Formula & Symmetry & Case & Theory & Remark & Result \\
\hline
OH-terminated a-Al2O3, reconstructed, then dosed with HCl at 0.9 nm⁻² & - & recoil ejection of Cl from the surface, chlorine at a depth of 0.34 Å from the slab's highest atom, attached through 1 Cl–Al bond, recoiling perpendicularly outward, 0 K, 1.11 nm² cell & r²SCAN molecular dynamics & not checked against measurements; a learned potential made the glass & residual outward E_k of escaped Cl (est., E_recoil = 6.599 eV) 0.38 eV; residual outward E_k of escaped Cl (est., E_recoil = 8.024 eV) 1.88 eV \\
F migration toward the Si-terminated (011) face of PtSi from below & - & in the b < a < c setting, the most weakly bound of 4 F adatoms per cell (5.1 nm⁻²), from its most stable site up to 2.37 Å beneath the surface to its most stable site on the surface, the others remaining adsorbed & rev-vdW-DF2 + harmonic transition-state theory & not checked against measurements; the saddle leads to a state with a displaced host atom & log10 k (k in s⁻¹) at 200 °C -3.7; log10 k (k in s⁻¹) at 300 °C -0.9; log10 k (k in s⁻¹) at 400 °C 1.2 \\
regular Sn-Al bond with added 2 F near the interface of amorphous Al2O3 on SnO(001) & - & z = 0.7 Å into SnO, with z = 0 at interface 1 & r²SCAN+rVV10 & one site in one model; not checked against measurements & energy released on binding 2 free F atoms at constant charge 0 9.21 eV; energy to remove 2 F atoms to the free-atom limit, Fermi level at the top of the SnO valence band 9.21 eV; dissociation energy into 2 free F atoms, Fermi level at midgap of SnO 9.21 eV; E_b(2 F), free-atom reference, positive if bound, E_F at E_C(SnO) 9.21 eV \\
an O vacancy near the interface of HfO2/SiO2 on Si(110) & - & 0.5 Å into the amorphous SiO2 from interface 1, the upper (110) face of Si against SiO2, total charge 0, reaction: Si-Si + HF → Si-F + H-Si & HSE06 + transition-state theory with a kT/h prefactor & one path at one site in one model; not checked against measurements & log10 of the ZPE-corrected forward rate constant in s⁻¹ at 125 °C 10.6; log10 of the ZPE-corrected forward rate constant in s⁻¹ at 400 °C 11.8; log10 k_r (s⁻¹, ZPE-corrected, T = 125 °C) -18.2; log10 k_r (s⁻¹, ZPE-corrected, T = 400 °C) -5.2 \\
wurtzite GaN & P63mc & Ru on Ga's site, charge +2, spin 1/2, about Cs symmetry, nucleus: N with 1 Ru at 1.88 Å and 3 Ga at 2.02 to 2.07 Å, 1.88 Å from the atom with the most spin & r²SCAN on HSE06 geometries & - & ¹⁴N nuclear quadrupole coupling constant 1.22 MHz; ∫(ρ↑ − ρ↓) dV over the atom's Voronoi cell 0.064 electrons \\
RuO4 adsorbed on Ge(100)-(2×1), with one Cl on each dimer atom & - & coverage 0.78 per nm², intact & HSE06-D3//r²SCAN+rVV10 & not checked against measurements; at best metastable, as a reacted form is lower in r2SCAN+rVV10; a bond of the surface opens & adsorption energy, negative when adsorption is favourable -1.40 eV \\
hydroxylated (-111) surface of monoclinic HfO2 with 2.3 terminal OH/nm² and 2.3 bridging OH/nm² & - & band of the Hf-O stretch of O bonded to Hf and Si (mixed with the antisymmetric Hf-O stretch of O bonded to three Hf and Si; Si-O stretch of O bonded to three Hf and Si; one mode per cell) at the reacting site after the step O-H* + Si(nPr)Cl3 → O-Si(nPr)Cl2* + HCl, 1.3 nm² surface cell & DFT (PBEsol) & such values missed their lab check in r2SCAN+rVV10; the product may have lower forms & harmonic wavenumber 595 cm-1 \\
gallium zinc oxide (amorphous, 2 Ga per 1 Zn) & - & H atom (neighbours Zn at 1.63 Å (which has 3 O), Ga at 1.79 Å (4 O); nearest O at 2.42 and 2.50 Å) at interstitial H (charge -1; as H on metal; nearest metals Zn at 1.6 Å, Ga at 1.8 Å, Ga at 2.9 Å, Zn at 3.1 Å and Zn at 3.2 Å) & HSE06 on r²SCAN geometries & such values missed their lab check, which had only other elements; a learned potential made the glass; usually not the lowest form at this charge & ²H quadrupolar coupling constant (C_Q) 0.052 MHz; quadrupolar asymmetry 0.66 \\
cleavage of the Si(OH)-Si backbond by NH2O⁻ in water at a corner of the H-capped Si10 cage model of Si(111) & - & extra explicit waters: 3, etchant: 1 M, mechanism: associative & PBE0-D3(BJ)/SMD//B3LYP-D4 & this method missed its lab check; the change with temperature is unreliable & log10 k (Eyring, per bond, k in s⁻¹, 80 °C, 1 M etchant) 4.9 \\
indium zinc oxide (amorphous, 1 In per 2 Zn) & - & O atom (bonded to 4 Zn; 3.04 Å from the defect) at an O vacancy holding one H (charge -1; as H on metal; the missing O was bonded to 4 Zn; nearest metals Zn at 1.8 Å, Zn at 1.8 Å, Zn at 2.0 Å, Zn at 2.1 Å and Zn at 2.9 Å) & DFT (r2SCAN) & not checked against measurements; a learned potential made the glass; it may ionize in a larger cell; metals trap two of the electrons, and in HSE06 such forms are almost never as stable as charge +1; without the cell's charged background, about 0.2 eV higher per unit of positive charge; with the core hole its sign may differ & initial-state contribution to the O 1s binding energy shift from the average over O atoms in the defect-free film 0.67 eV; initial-state contribution to the O 1s binding energy shift, referenced to the same atom with no defect present 0.08 eV \\
α-cristobalite SiO2(101) surface with 4.9 NH2/nm² & - & reaction N-H* + GaMe3 → N-GaMe2* + CH4 (first ligand exchange), cell area 1.63 nm² & transition-state theory on rev-vdW-DF2//r²SCAN+rVV10 & r2SCAN+rVV10 missed its lab check on barriers; the surface is metastable, as it has a lower form & log10(k_f/s⁻¹) at 300 °C starting from the adsorbed pre-reaction complex 1.9; log10(k_f/s⁻¹) at 400 °C starting from the adsorbed pre-reaction complex 3.5 \\
the first transition state in the aqueous cleavage of the Si-Si bond of SiF3-SiH2OH (a cluster model of silicon) by F⁻ & - & 3 further explicit waters, etchant at 1 mol/L, associative path; at this point: Si-F forms & ωB97M-V/SMD//B3LYP-D4 & - & WBI of the Si–Si bond to the leaving group 0.89; q_IAO(central Si) 1.62 e; IAO atomic charge on the departing Si atom 0.83 e; Wiberg bond index of the forming Si–F bond 0.07 \\